Compound & Space group & Functional & Remark & Energy of mixing from YO2 and LuO2 in the C2/m structure [meV/atom] \\
\hline
YLu$_3$O$_8$ & Cm & AM05 & doubtful: it includes the strain energy of another functional's geometry & 1.496 \\
Y$_3$LuO$_8$ & Cm & r2SCAN+D3(BJ)-ATM & doubtful: it includes the strain energy of another functional's geometry & 2.858 \\